crystal  space group  experimental value  functional  result
As15NF80  P-6m2  -  rev-vdW-DF2  density 3.06 g/cm³; energy above competing phases 8 meV/atom
Rb$_{2}$TiCl$_{4}$  C2/c  -  r²SCAN+U  density 2.86 g/cm³; energy above competing phases 8 meV/atom
MnThAs₂  P-3m1  -  r2SCAN meta-GGA  density 7.52 g/cm³; energy above competing phases 205 meV/atom; cohesive energy 4.60 eV/atom; states at Fermi level 0.08 per eV per atom
TaVO$_{5}$  Pnma  -  r²SCAN+rVV10  density 4.53 g/cm³; energy above competing phases -11 meV/atom; cohesive energy 6.76 eV/atom
orthorhombic ZnSiN$_{2}$  -  -  r²SCAN+rVV10  density 4.93 g/cm³; energy above competing phases -213 meV/atom; cohesive energy 5.04 eV/atom
HfZrO$_{2}$S$_{2}$  P2$_{1}$  -  r2SCAN meta-GGA  density 6.55 g/cm³; energy above competing phases 0 meV/atom; cohesive energy 6.74 eV/atom
Hf$_{2}$ZrOs$_{4}$Ir$_{2}$Al$_{2}$Si  P$\bar{3}$m1  -  r2SCAN meta-GGA  density 15.17 g/cm³; energy above competing phases 95 meV/atom; cohesive energy 7.16 eV/atom
AgCl  Cmcm  AgCl (Fm-3m): cohesive energy 2.75 eV per atom; AgCl (cerargyrite, Fm-3m): density 5.56 g/cm³ (given as specific gravity)  r²SCAN+rVV10  density 5.05 g/cm³; energy above competing phases 67 meV/atom; cohesive energy 2.83 eV/atom
Cu$_{21}$Mn$_{3}$Si$_{3}$O$_{12}$(PO$_{4}$)$_{5}$  P3  -  r2SCAN meta-GGA  density 5.00 g/cm³; energy above competing phases 140 meV/atom; cohesive energy 4.75 eV/atom
Co$_{3}$Ni$_{3}$GeP$_{2}$  P$\bar{6}$2m  -  DFT-LDA  density 8.44 g/cm³; energy above competing phases 94 meV/atom; states at Fermi level 0.71 per eV per atom
MoIrPd  P2/m  -  r2SCAN meta-GGA  density 14.77 g/cm³; energy above competing phases 23 meV/atom; cohesive energy 5.84 eV/atom; states at Fermi level 0.89 per eV per atom
BaSc$_{8}$Sn$_{2}$Te$_{8}$  Cmcm  -  r2SCAN meta-GGA  density 5.46 g/cm³; energy above competing phases 45 meV/atom; cohesive energy 4.40 eV/atom; states at Fermi level 0.25 per eV per atom
Sc$_{3}$Hf$_{11}$C$_{13}$  R$\bar{3}$m  -  r2SCAN meta-GGA  density 10.63 g/cm³; energy above competing phases 40 meV/atom; cohesive energy 7.67 eV/atom; states at Fermi level 0.18 per eV per atom
TmV$_{17}$B$_{36}$  P6/mmm  -  r2SCAN meta-GGA  density 5.51 g/cm³; energy above competing phases 25 meV/atom; states at Fermi level 0.38 per eV per atom
CaMgMo$_{6}$Se$_{8}$  P$\bar{1}$  -  r2SCAN meta-GGA  density 6.05 g/cm³; energy above competing phases 24 meV/atom; cohesive energy 4.49 eV/atom
MgPtZn$_{2}$  I4/mmm  -  r2SCAN meta-GGA  density 9.90 g/cm³; energy above competing phases 4 meV/atom; cohesive energy 3.13 eV/atom; states at Fermi level 0.22 per eV per atom